Relaxed structures from a DFT study of a Si dangling bond (backed by three N) near the interface of Si3N4 on GaN(1-100)

They can include metastable forms and reference structures, such as a clean host or a free molecule. Learned potentials proposed many of the starting structures, and made any amorphous part.

A reaction's end (Ga80H19N150Si50, net moment 1 μB), relaxed in r2SCAN:
299
Lattice="12.7344 0 0 0 10.3688 0 -0.7444 -0.0573 24.4299" pbc="T T T"
H 7.711 9.912 0
Ga 4.681 2.42 0.453
Ga 10.939 2.439 0.535
Ga 7.783 2.588 0.455
N 4.554 4.465 0.534
N 1.42 9.604 0.624
Ga 1.463 2.527 0.668
N 1.288 4.572 0.706
N 7.688 4.604 0.706
N 10.84 9.686 0.702
N 10.824 4.455 0.761
Ga 1.272 7.685 0.918
Ga 4.551 7.747 0.936
Ga 10.832 7.723 0.942
N 4.734 9.688 0.862
Ga 7.711 7.712 0.968
N 7.767 9.651 0.985
N 9.336 1.948 1.548
Ga 12.537 10.333 1.526
N 3.093 1.928 1.604
N 12.54 1.918 1.563
N 6.251 1.988 1.582
Ga 2.949 5.132 1.582
Ga 3.029 10.338 1.643
Ga 9.352 0.011 1.743
Ga 6.1 5.124 1.691
Ga 9.273 5.134 1.748
Ga 12.439 5.141 1.704
Ga 6.219 0.053 1.8
N 2.91 7.083 1.756
N 6.101 7.06 1.842
N 9.277 7.073 1.885
N 12.412 7.099 1.857
Ga 12.52 2.54 3.441
Ga 3.022 2.559 3.449
Ga 9.337 2.555 3.448
N 2.968 4.512 3.446
N 12.525 9.717 3.427
Ga 6.18 2.57 3.457
N 6.126 4.508 3.515
N 12.489 4.49 3.521
N 2.976 9.697 3.477
N 9.303 4.494 3.555
Ga 2.935 7.734 3.571
Ga 6.127 7.75 3.623
Ga 12.476 7.76 3.626
N 6.166 9.712 3.591
N 9.354 9.713 3.559
Ga 9.309 7.751 3.653
N 1.399 1.931 4.371
N 4.591 1.93 4.412
N 7.759 1.932 4.413
N 10.934 1.925 4.395
Ga 1.37 5.14 4.407
Ga 4.533 5.155 4.433
Ga 1.376 10.348 4.383
Ga 4.551 10.349 4.443
Ga 10.961 10.346 4.427
Ga 10.908 5.142 4.466
Ga 7.714 5.154 4.466
N 1.352 7.097 4.484
N 4.521 7.107 4.495
N 7.709 7.103 4.532
N 10.9 7.097 4.537
Ga 7.761 10.353 4.475
Ga 1.388 2.56 6.236
N 1.377 9.701 6.229
Ga 4.573 2.571 6.261
Ga 7.749 2.567 6.27
Ga 10.935 2.554 6.259
N 1.382 4.511 6.256
N 4.552 4.521 6.272
N 7.722 4.513 6.294
N 10.912 4.503 6.299
Ga 1.365 7.742 6.305
Ga 7.72 7.75 6.344
Ga 10.906 7.739 6.347
Ga 4.539 7.754 6.318
N 4.544 9.709 6.27
N 7.752 9.703 6.287
N 10.952 9.697 6.265
Ga 6.147 -0.013 7.164
N -0.196 1.918 7.185
N 2.975 1.934 7.185
N 6.156 1.941 7.209
N 9.345 1.922 7.193
Ga -0.213 5.136 7.194
Ga 9.312 5.142 7.225
Ga 2.966 5.156 7.204
Ga 6.136 5.161 7.222
N 2.951 7.109 7.223
N 6.124 7.114 7.243
N 9.306 7.094 7.245
N 12.511 7.091 7.218
Ga -0.192 10.333 7.187
Ga 2.951 10.349 7.178
Ga 9.354 10.338 7.173
Ga -0.189 2.536 9.045
Ga 2.985 2.585 9.032
Ga 9.346 2.553 9.047
N -0.206 4.486 9.029
N 2.987 4.533 9.05
Ga -0.239 7.725 9.04
Ga 2.956 7.758 9.045
N -0.177 9.681 9.022
N 2.963 9.713 9.011
N 6.149 9.725 8.973
N 9.345 9.68 8.983
Ga 6.163 2.594 9.065
N 6.143 4.536 9.059
N 9.293 4.5 9.062
Ga 9.285 7.726 9.075
Ga 6.13 7.771 9.072
Ga 4.569 0.035 9.874
Ga 7.753 -0.015 9.866
Ga 10.914 5.095 9.941
N 10.894 7.047 9.931
N 1.356 7.093 9.941
Ga 10.939 10.289 9.902
N 1.421 1.909 9.986
N 7.761 1.946 9.993
N 10.951 1.874 9.961
N 4.556 1.994 10.01
Ga 1.381 5.134 9.957
Ga 4.577 5.178 10.015
Ga 7.708 5.156 10.038
N 4.535 7.13 9.985
N 7.691 7.107 10.03
Ga 1.4 10.325 9.991
N 7.753 9.688 11.632
N 4.622 9.783 11.647
N 10.905 4.398 11.742
Ga 1.305 7.739 11.744
N 10.955 9.584 11.681
Ga 1.464 2.526 11.829
Ga 10.98 2.457 11.817
N 1.413 4.47 11.778
Ga 10.839 7.642 11.753
Ga 4.493 7.825 11.786
Ga 7.799 2.596 11.854
Ga 4.569 2.675 11.874
N 7.656 4.546 11.897
N 4.609 4.622 11.883
Ga 7.646 7.765 11.883
N 1.437 9.696 11.854
Ga 6.232 0.051 12.557
N -0.288 6.958 12.615
Ga 9.361 10.147 12.599
N -0.091 1.857 12.744
N 6.177 1.972 12.654
Ga -0.231 4.962 12.695
N 9.262 6.936 12.733
N 2.86 7.11 12.708
Ga -0.226 10.25 12.748
Ga 3.143 -0.028 12.767
N 9.387 1.736 12.779
Ga 9.334 4.959 12.769
Ga 2.943 5.174 12.764
N 6.005 7.375 12.941
N 3.036 1.933 12.978
Ga 6.123 5.304 13.039
H 6.172 2.157 13.659
H 11.966 9.903 14.135
Si 2.675 7.996 14.232
N 3.851 9.18 14.152
N 8.961 9.186 14.175
N -0.297 4.059 14.341
Si -0.285 7.398 14.286
Si -0.1 2.398 14.45
N 9.299 3.894 14.355
N 3.157 4.356 14.417
Si 9.266 7.523 14.409
Si 5.464 8.568 14.374
N 6.389 9.977 14.392
Si 9.587 2.207 14.496
Si 2.908 2.667 14.649
N 1.054 8.452 14.609
N 10.873 7.418 14.904
N 6.009 5.003 14.987
N 11.171 1.815 15.117
Si 7.907 10.048 15.187
N 1.399 2.148 15.394
N 0.304 6.289 15.429
H 11.169 0.898 15.547
Si 4.467 4.43 15.525
N 8.414 6.322 15.478
N 8.594 1.244 15.615
N 2.886 7.173 15.699
H 10.476 9.612 15.681
N 4.268 2.659 15.805
Si 9.182 4.69 15.842
Si -0.356 4.827 15.849
N 5.601 7.596 15.779
H 10.923 7.245 15.902
Si 6.759 6.296 16.032
Si 1.277 7.459 16.099
H 7.329 3.518 16.429
H 10.78 9.737 16.35
N 10.777 4.851 16.512
N 7.82 9.066 16.567
Si 4.203 7.13 16.702
H 6.881 8.692 16.698
N 2.209 0.108 16.904
N 8.25 3.571 16.867
N 4.265 5.382 16.986
Si 1.605 1.757 17.142
H 1.582 4.867 17.122
N 0.642 4.498 17.237
Si 8.651 1.897 17.29
Si 4.417 2.242 17.47
N 0.781 8.028 17.573
N 6.615 6.254 17.9
Si 1.023 9.726 17.872
N 4.773 0.599 18.024
Si 8.606 9.508 18.008
N 12.031 9.942 17.996
N 2.84 2.52 18.141
Si 10.855 5.336 18.124
N 3.84 8.102 18.092
Si 3.418 9.844 18.105
N 5.617 3.29 18.234
N 7.729 0.701 18.303
N 0.222 1.999 18.276
N 10.094 2.123 18.284
Si 5.37 5.091 18.253
N 10.902 7.028 18.311
Si 12.077 8.201 18.492
Si 11.48 1.045 18.728
Si 0.364 3.7 18.73
H 2.319 6.205 18.868
Si 6.204 0.277 19.018
N 9.325 5.129 18.98
N 8.472 8.078 18.98
N 11.572 4.225 19.249
N 2.081 9.847 19.25
Si 6.866 7.513 19.275
Si 9.958 3.522 19.423
Si 9.538 6.833 19.404
Si 3.414 6.999 19.42
N 6.049 9.008 19.4
N 4.75 5.845 19.709
Si 5.798 2.768 19.903
Si 2.757 2.885 19.864
N 1.566 4.169 19.92
H 7.51 4.353 19.893
N -0.149 8.346 20.101
H 5.335 8.932 20.121
N 11.031 0.45 20.384
N 6.012 1.171 20.507
N 4.314 3.261 20.503
Si 1.48 8.925 20.531
N 6.961 3.837 20.585
N 2.822 7.832 20.824
N 9.452 2.832 20.944
N 2.111 1.813 21.01
H 12.066 3.359 20.97
N 9.98 6.878 21.022
N 6.874 7.22 21.003
Si 4.772 4.793 21.116
H 10.694 6.175 21.231
Si 11.866 9.497 21.181
H 7.005 6.26 21.287
H 2.77 1.142 21.383
Si 1.741 4.978 21.471
Si 10.616 1.706 21.57
N -0.638 2.528 21.551
N 0.689 9.783 21.814
Si 8.021 3.233 21.881
N 3.343 5.202 21.884
Si 0.952 2.318 22.158
Si 5.882 1.008 22.295
N 1.153 6.39 22.364
Si 9.779 7.821 22.398
Si 6.93 8.263 22.443
H 11.554 3.893 22.488
Si 2.615 7.451 22.513
N 8.509 9.029 22.645
N 10.978 9.049 22.551
N 1.204 3.917 22.669
N 5.575 4.842 22.689
N 5.733 9.584 22.67
N 7.114 2.1 22.907
N 8.441 4.603 22.862
N 11.443 4.841 22.869
N 2.68 9.18 23.117
N 10.137 1.318 23.208
N 4.424 1.255 23.305
Si 0.321 5.196 23.435
Si 4.067 5.286 23.436
Si 9.828 10.016 23.395
Si 1.206 10.077 23.392
Si 6.986 5.331 23.529
Si 4.179 9.921 23.536
N 1.013 1.386 23.57
Si 9.944 5.153 23.589
N 9.884 6.816 23.745
N 3.741 6.92 23.686
N 6.887 7.029 23.652
H 0.008 6.801 24.099

A reaction's end (Ga80H19N150Si50, net moment 1 μB), relaxed in r2SCAN:
299
Lattice="12.7344 0 0 0 10.3688 0 -0.7444 -0.0573 24.4299" pbc="T T T"
Ga 4.686 2.425 0.451
Ga 10.944 2.444 0.531
Ga 7.789 2.593 0.451
N 4.559 4.469 0.53
N 1.426 9.609 0.62
Ga 1.467 2.532 0.666
N 1.292 4.577 0.701
N 7.693 4.608 0.701
N 10.845 9.692 0.696
N 10.829 4.46 0.754
Ga 1.277 7.689 0.913
Ga 10.837 7.728 0.936
Ga 4.557 7.752 0.934
N 4.74 9.693 0.858
Ga 7.716 7.716 0.965
N 7.773 9.655 0.981
N 9.341 1.951 1.543
Ga 12.541 10.337 1.523
N 3.098 1.931 1.601
N 12.545 1.921 1.559
N 6.257 1.992 1.577
Ga 2.953 5.135 1.578
Ga 3.034 10.341 1.641
Ga 9.358 0.014 1.74
Ga 6.106 5.127 1.688
Ga 9.278 5.137 1.743
Ga 12.443 5.144 1.699
Ga 6.225 0.057 1.797
N 2.915 7.087 1.751
N 6.107 7.063 1.838
N 9.283 7.076 1.879
N 12.416 7.102 1.851
Ga 12.524 2.541 3.437
Ga 3.027 2.56 3.446
Ga 9.343 2.556 3.445
N 2.973 4.513 3.441
N 12.529 9.718 3.423
Ga 6.186 2.571 3.454
N 6.132 4.509 3.51
N 9.308 4.495 3.55
N 12.493 4.491 3.516
N 2.981 9.698 3.473
Ga 2.94 7.735 3.567
Ga 6.133 7.751 3.619
Ga 9.314 7.752 3.648
Ga 12.48 7.761 3.622
N 6.174 9.713 3.587
N 9.36 9.713 3.554
N 1.403 1.931 4.366
N 4.597 1.93 4.406
N 7.765 1.931 4.41
N 10.939 1.925 4.392
Ga 1.374 5.139 4.403
Ga 4.538 5.154 4.427
Ga 1.38 10.347 4.38
Ga 4.558 10.349 4.438
Ga 10.967 10.346 4.425
Ga 10.912 5.141 4.462
Ga 7.719 5.153 4.462
N 1.356 7.097 4.478
N 4.526 7.107 4.487
N 7.715 7.103 4.527
N 10.904 7.096 4.532
Ga 7.769 10.353 4.473
Ga 1.391 2.557 6.232
N 1.379 9.699 6.225
Ga 4.579 2.569 6.256
Ga 7.756 2.564 6.268
Ga 10.94 2.55 6.257
N 1.385 4.508 6.25
N 4.557 4.519 6.265
N 7.727 4.511 6.29
N 10.915 4.499 6.294
Ga 1.368 7.74 6.299
Ga 7.726 7.747 6.34
Ga 10.91 7.736 6.342
Ga 4.545 7.752 6.31
N 4.553 9.706 6.262
N 7.763 9.701 6.286
N 10.958 9.694 6.263
Ga 6.157 -0.016 7.16
N -0.192 1.913 7.183
N 2.981 1.931 7.176
N 6.162 1.937 7.204
N 9.351 1.918 7.193
Ga -0.21 5.13 7.191
Ga 9.317 5.137 7.223
Ga 2.97 5.152 7.196
Ga 6.141 5.157 7.217
N -0.22 7.086 7.211
N 2.956 7.104 7.21
N 6.128 7.11 7.235
N 9.311 7.09 7.242
Ga -0.189 10.328 7.189
Ga 2.958 10.346 7.166
Ga 9.364 10.333 7.179
Ga -0.186 2.527 9.045
Ga 9.354 2.543 9.049
Ga 2.99 2.579 9.023
N -0.206 4.478 9.025
N 2.992 4.526 9.04
Ga -0.237 7.717 9.034
Ga 2.96 7.753 9.03
N -0.175 9.672 9.025
N 2.974 9.708 8.992
N 6.163 9.72 8.969
N 9.361 9.674 8.992
Ga 6.169 2.588 9.06
N 6.148 4.53 9.053
N 9.297 4.491 9.06
Ga 9.291 7.72 9.073
Ga 6.133 7.766 9.062
Ga 4.577 0.03 9.858
Ga 7.767 -0.023 9.87
Ga 1.385 5.123 9.948
Ga 10.916 5.084 9.942
N 10.896 7.038 9.928
N 1.362 7.081 9.921
Ga 10.954 10.277 9.932
N 1.427 1.902 9.978
N 7.766 1.938 9.991
N 10.957 1.862 9.967
N 4.561 1.988 10.001
Ga 7.712 5.148 10.034
Ga 4.58 5.172 10.007
N 4.536 7.123 9.972
N 7.692 7.099 10.018
Ga 1.411 10.318 9.978
N 7.77 9.678 11.637
N 4.636 9.775 11.628
N 10.902 4.38 11.742
Ga 1.31 7.731 11.716
N 10.968 9.568 11.731
Ga 10.986 2.434 11.825
Ga 1.468 2.512 11.823
N 1.419 4.457 11.767
Ga 10.837 7.627 11.752
Ga 4.488 7.819 11.771
N 1.476 9.683 11.82
Ga 7.802 2.59 11.852
Ga 4.571 2.674 11.864
N 7.655 4.539 11.894
N 4.61 4.621 11.876
Ga 7.64 7.755 11.868
Ga 6.238 0.048 12.536
N 6.177 1.968 12.644
N -0.279 6.928 12.585
Ga 9.366 10.133 12.628
Ga 3.156 -0.026 12.734
Ga -0.227 4.94 12.682
N 9.246 6.929 12.722
N 2.852 7.106 12.702
N 9.383 1.726 12.784
N -0.081 1.841 12.751
Ga 9.333 4.947 12.768
Ga 2.942 5.17 12.756
Ga -0.169 10.194 12.834
N 5.998 7.37 12.926
N 3.043 1.931 12.97
Ga 6.12 5.299 13.036
H 6.169 2.146 13.65
N 3.836 9.189 14.13
Si -0.298 7.383 14.246
Si 2.651 8.016 14.209
N 8.98 9.179 14.222
N -0.293 4.056 14.34
Si 5.447 8.563 14.348
Si -0.093 2.392 14.448
N 9.294 3.885 14.36
N 3.158 4.353 14.409
Si 9.25 7.504 14.399
N 6.382 9.968 14.363
Si 9.582 2.196 14.499
Si 2.913 2.664 14.641
N 1.006 8.493 14.581
N 10.86 7.354 14.859
N 6.01 5.003 14.987
N 11.174 1.801 15.1
Si 7.883 10.035 15.188
N 1.405 2.152 15.395
N 0.305 6.301 15.407
H 10.966 9.572 15.428
H 11.175 0.892 15.546
Si 4.466 4.431 15.517
N 8.407 6.321 15.48
N 8.595 1.225 15.624
N 2.847 7.206 15.683
N 5.557 7.582 15.744
N 4.272 2.659 15.799
Si 9.179 4.687 15.845
Si -0.354 4.838 15.839
H 10.92 7.222 15.862
Si 6.748 6.316 16.027
H 11.375 9.687 16.038
Si 1.244 7.487 16.087
H 7.327 3.52 16.45
N 10.779 4.861 16.508
N 7.683 9.05 16.555
Si 4.171 7.133 16.679
H 6.704 8.821 16.698
N 2.217 0.114 16.907
N 8.254 3.563 16.875
N 4.242 5.388 16.974
Si 1.614 1.766 17.14
H 1.585 4.888 17.112
N 0.645 4.523 17.231
Si 8.654 1.889 17.296
Si 4.422 2.248 17.464
N 0.778 8.04 17.572
H 9.902 9.777 17.617
N 6.601 6.264 17.888
Si 1.039 9.735 17.884
N 4.783 0.605 18.021
Si 8.525 9.471 17.959
N 12.057 9.962 18.011
N 2.848 2.528 18.137
Si 10.857 5.354 18.117
N 3.837 8.106 18.077
Si 3.431 9.849 18.102
N 5.617 3.302 18.227
Si 5.357 5.102 18.238
N 7.737 0.676 18.307
N 0.233 2.02 18.274
N 10.101 2.126 18.285
N 10.897 7.051 18.304
Si 12.08 8.216 18.497
Si 11.501 1.067 18.735
Si 0.37 3.723 18.723
H 2.314 6.219 18.863
Si 6.206 0.282 19.026
N 9.326 5.142 18.972
N 8.451 8.08 18.969
N 11.575 4.242 19.241
Si 6.848 7.511 19.275
N 2.098 9.854 19.255
Si 9.963 3.533 19.414
Si 9.53 6.848 19.393
Si 3.413 7.009 19.412
N 6.034 9.012 19.409
N 4.75 5.856 19.7
Si 5.799 2.783 19.897
Si 2.76 2.896 19.859
N 1.571 4.183 19.915
H 7.512 4.364 19.886
N -0.141 8.351 20.104
H 5.327 8.941 20.137
N 11.037 0.457 20.381
N 6.013 1.185 20.504
N 4.317 3.275 20.498
Si 1.489 8.933 20.534
N 6.964 3.848 20.578
N 2.83 7.839 20.821
N 9.456 2.842 20.937
N 2.116 1.824 21.005
H 12.07 3.372 20.968
N 9.976 6.893 21.011
N 6.872 7.221 21.002
Si 4.775 4.806 21.111
H 10.69 6.189 21.215
Si 11.873 9.505 21.181
H 7.024 6.265 21.287
H 2.776 1.156 21.379
N -0.634 2.537 21.543
Si 1.745 4.989 21.467
Si 10.62 1.716 21.565
N 0.694 9.794 21.812
Si 8.025 3.242 21.875
N 3.347 5.214 21.881
Si 0.956 2.327 22.154
Si 5.886 1.017 22.293
N 1.158 6.399 22.361
Si 9.782 7.829 22.393
Si 6.933 8.269 22.439
H 11.558 3.903 22.483
Si 2.623 7.455 22.51
N 10.982 9.056 22.547
N 8.512 9.037 22.641
N 1.207 3.926 22.663
N 5.579 4.849 22.685
N 5.738 9.591 22.664
N 7.119 2.108 22.902
N 8.445 4.611 22.856
N 11.447 4.851 22.863
N 2.686 9.187 23.113
N 10.141 1.325 23.202
N 4.428 1.261 23.301
Si 0.325 5.205 23.431
Si 4.072 5.292 23.433
Si 9.832 10.024 23.391
Si 1.213 10.085 23.39
Si 6.99 5.337 23.525
Si 4.184 9.927 23.532
N 1.018 1.395 23.566
Si 9.948 5.16 23.583
N 6.892 7.035 23.648
N 9.888 6.823 23.738
N 3.748 6.926 23.684
H 0.009 6.804 24.096
H 6.974 9.859 24.426

A reaction's end (Ga80H19N150Si50, net moment 1 μB), relaxed in HSE06:
299
Lattice="12.7344 0 0 0 10.3688 0 -0.7444 -0.0573 24.4299" pbc="T T T"
Ga 4.683 2.419 0.454
Ga 10.938 2.437 0.534
Ga 7.783 2.592 0.453
N 4.558 4.468 0.53
N 1.426 9.608 0.623
Ga 1.465 2.528 0.665
N 1.292 4.576 0.702
N 7.69 4.608 0.701
N 10.842 9.689 0.698
N 10.826 4.455 0.755
Ga 1.278 7.686 0.914
Ga 4.553 7.749 0.932
Ga 10.834 7.724 0.936
N 4.734 9.689 0.858
Ga 7.713 7.711 0.964
N 7.768 9.65 0.981
N 9.335 1.949 1.546
Ga 12.54 10.335 1.523
N 3.094 1.93 1.602
N 12.542 1.92 1.559
N 6.252 1.989 1.58
Ga 2.953 5.135 1.579
Ga 3.03 10.339 1.64
Ga 9.352 0.01 1.739
Ga 6.103 5.127 1.687
Ga 9.277 5.137 1.741
Ga 12.441 5.144 1.696
Ga 6.22 0.053 1.794
N 2.913 7.085 1.755
N 6.102 7.063 1.839
N 9.281 7.075 1.881
N 12.415 7.102 1.851
Ga 12.521 2.541 3.437
Ga 3.023 2.56 3.447
Ga 9.338 2.556 3.446
N 2.971 4.514 3.442
N 12.527 9.719 3.425
Ga 6.181 2.571 3.456
N 6.128 4.51 3.511
N 9.305 4.496 3.549
N 12.492 4.493 3.515
N 2.977 9.7 3.475
Ga 2.938 7.735 3.57
Ga 6.129 7.751 3.621
Ga 9.311 7.751 3.65
Ga 12.479 7.76 3.622
N 6.167 9.714 3.588
N 9.355 9.715 3.555
N 1.4 1.933 4.37
N 4.592 1.932 4.411
N 7.76 1.934 4.412
N 10.936 1.927 4.393
Ga 1.372 5.14 4.405
Ga 4.535 5.155 4.431
Ga 1.378 10.348 4.382
Ga 4.552 10.35 4.442
Ga 10.963 10.347 4.424
Ga 10.91 5.142 4.462
Ga 7.716 5.154 4.463
N 1.354 7.099 4.482
N 4.523 7.109 4.494
N 7.712 7.105 4.529
N 10.902 7.098 4.534
Ga 7.762 10.354 4.472
Ga 1.389 2.56 6.235
N 1.378 9.703 6.229
Ga 4.574 2.571 6.261
Ga 7.75 2.567 6.269
Ga 10.936 2.554 6.258
N 1.383 4.513 6.254
N 4.553 4.522 6.271
N 7.723 4.515 6.292
N 10.913 4.504 6.296
Ga 1.366 7.742 6.304
Ga 7.721 7.749 6.343
Ga 10.909 7.739 6.345
Ga 4.541 7.753 6.318
N 4.545 9.71 6.269
N 7.753 9.705 6.286
N 10.954 9.699 6.264
Ga 6.149 -0.013 7.164
N -0.195 1.919 7.185
N 2.976 1.935 7.185
N 6.157 1.942 7.208
N 9.347 1.923 7.192
Ga -0.212 5.135 7.194
Ga 9.314 5.141 7.224
Ga 2.967 5.155 7.204
Ga 6.138 5.16 7.221
N 2.952 7.11 7.223
N 6.126 7.115 7.243
N 9.308 7.095 7.245
N 12.513 7.091 7.218
Ga -0.191 10.333 7.187
Ga 2.953 10.348 7.178
Ga 9.355 10.338 7.172
Ga -0.188 2.535 9.046
Ga 2.985 2.583 9.033
Ga 9.348 2.552 9.047
N -0.206 4.487 9.03
N 2.987 4.533 9.05
Ga -0.237 7.724 9.042
Ga 2.957 7.756 9.046
N -0.177 9.681 9.022
N 2.964 9.713 9.011
N 6.151 9.725 8.974
N 9.346 9.681 8.982
Ga 6.163 2.593 9.064
N 6.145 4.536 9.059
N 9.295 4.5 9.063
Ga 9.287 7.725 9.076
Ga 6.131 7.769 9.073
Ga 4.57 0.033 9.874
Ga 7.755 -0.017 9.867
Ga 10.915 5.095 9.943
N 10.895 7.048 9.935
N 1.357 7.094 9.945
Ga 10.94 10.288 9.903
N 1.422 1.909 9.99
N 7.762 1.946 9.992
N 10.951 1.875 9.964
N 4.556 1.993 10.01
Ga 1.382 5.133 9.959
Ga 4.577 5.176 10.015
Ga 7.709 5.155 10.039
N 4.536 7.13 9.987
N 7.693 7.107 10.031
Ga 1.401 10.323 9.991
N 7.756 9.687 11.631
N 4.622 9.781 11.648
N 10.906 4.399 11.746
N 10.955 9.585 11.683
Ga 1.465 2.525 11.834
Ga 10.979 2.457 11.82
N 1.413 4.468 11.78
Ga 10.841 7.641 11.759
Ga 1.306 7.737 11.75
Ga 4.491 7.825 11.79
Ga 7.798 2.593 11.854
Ga 4.569 2.671 11.875
N 7.656 4.545 11.9
N 4.611 4.618 11.883
Ga 7.65 7.764 11.886
N 1.44 9.694 11.855
Ga 6.233 0.045 12.556
N -0.286 6.957 12.621
Ga 9.362 10.146 12.601
N -0.091 1.857 12.748
N 6.177 1.966 12.651
Ga -0.231 4.961 12.698
N 9.263 6.935 12.736
N 2.861 7.104 12.709
Ga -0.224 10.25 12.745
N 9.385 1.737 12.779
Ga 9.334 4.957 12.772
Ga 2.946 5.168 12.763
Ga 3.144 10.336 12.768
N 6.006 7.373 12.94
N 3.036 1.931 12.983
Ga 6.122 5.301 13.039
H 6.173 2.149 13.654
N 3.856 9.167 14.142
H 11.972 9.881 14.136
Si 2.679 7.986 14.232
N 8.963 9.18 14.173
N -0.295 4.062 14.347
Si -0.285 7.398 14.291
N 9.301 3.891 14.357
N 3.165 4.352 14.416
Si 9.265 7.518 14.412
Si 5.469 8.557 14.365
N 6.393 9.965 14.387
Si 9.588 2.205 14.496
Si -0.1 2.4 14.452
N 1.059 8.445 14.611
Si 2.907 2.669 14.654
N 10.872 7.416 14.907
N 6.007 5 14.988
N 11.171 1.81 15.109
Si 7.91 10.04 15.185
N 1.397 2.151 15.398
N 0.299 6.294 15.442
H 11.168 0.89 15.531
Si 4.467 4.43 15.53
N 8.41 6.314 15.475
N 8.597 1.237 15.612
N 2.886 7.173 15.704
H 10.484 9.609 15.683
N 4.26 2.664 15.815
Si 9.18 4.685 15.844
N 5.602 7.593 15.776
Si -0.362 4.829 15.854
H 10.924 7.227 15.9
Si 6.753 6.29 16.03
Si 1.278 7.464 16.104
H 7.328 3.519 16.445
H 10.791 9.742 16.351
N 10.773 4.854 16.514
N 7.818 9.059 16.562
Si 4.207 7.132 16.704
H 6.882 8.679 16.682
N 2.201 0.113 16.918
N 8.254 3.562 16.867
N 4.269 5.386 16.988
Si 1.601 1.76 17.145
H 1.564 4.871 17.135
N 0.629 4.493 17.242
Si 8.653 1.887 17.285
Si 4.406 2.249 17.479
N 0.78 8.035 17.578
N 6.611 6.257 17.896
Si 1.018 9.731 17.889
N 4.763 0.609 18.035
Si 8.593 9.504 18.004
N 12.025 9.94 18.003
N 2.83 2.527 18.145
Si 10.856 5.331 18.128
N 3.84 8.108 18.091
Si 3.413 9.849 18.111
N 5.611 3.295 18.239
N 7.722 0.697 18.294
N 0.221 1.991 18.28
N 10.089 2.114 18.287
Si 5.37 5.095 18.255
N 10.906 7.022 18.323
Si 12.075 8.202 18.497
Si 11.476 1.044 18.733
Si 0.358 3.692 18.733
H 2.333 6.194 18.862
Si 6.199 0.283 19.015
N 9.327 5.125 18.98
N 8.468 8.073 18.974
N 11.565 4.212 19.248
Si 6.86 7.516 19.271
N 2.082 9.848 19.258
Si 9.952 3.515 19.42
Si 9.535 6.829 19.404
Si 3.418 7.001 19.417
N 6.045 9.013 19.391
N 4.763 5.856 19.711
Si 5.788 2.77 19.905
Si 2.747 2.891 19.866
N 1.557 4.173 19.922
H 7.501 4.352 19.897
N -0.15 8.355 20.103
H 5.354 8.939 20.131
N 11.036 0.459 20.388
N 6.01 1.175 20.508
N 4.306 3.269 20.501
Si 1.478 8.922 20.535
N 6.949 3.841 20.589
N 2.815 7.826 20.82
N 9.441 2.828 20.941
N 2.103 1.818 21.008
H 12.059 3.353 20.964
N 9.971 6.878 21.023
N 6.872 7.236 21.001
Si 4.775 4.799 21.113
H 10.681 6.174 21.237
Si 11.867 9.504 21.182
H 6.952 6.274 21.291
H 2.757 1.146 21.38
Si 1.744 4.978 21.473
Si 10.61 1.709 21.572
N -0.649 2.538 21.565
N 0.688 9.779 21.82
Si 8.013 3.233 21.882
N 3.346 5.215 21.881
Si 0.946 2.32 22.157
Si 5.88 1.011 22.298
N 1.159 6.384 22.371
Si 9.772 7.823 22.396
Si 6.932 8.268 22.444
H 11.562 3.909 22.479
Si 2.618 7.442 22.508
N 10.969 9.052 22.542
N 1.206 3.917 22.668
N 5.576 4.85 22.685
N 8.508 9.03 22.652
N 5.738 9.591 22.673
N 7.109 2.105 22.909
N 8.442 4.6 22.862
N 11.448 4.851 22.871
N 2.684 9.177 23.111
N 10.127 1.318 23.207
N 4.425 1.253 23.306
Si 0.326 5.195 23.436
Si 4.071 5.291 23.434
Si 9.827 10.016 23.393
Si 1.213 10.077 23.392
Si 6.99 5.333 23.525
Si 4.181 9.92 23.534
N 1.017 1.386 23.568
Si 9.945 5.155 23.586
N 6.888 7.03 23.647
N 9.878 6.817 23.742
N 3.743 6.922 23.684
H 0.001 6.813 24.089
H 6.965 9.848 24.427
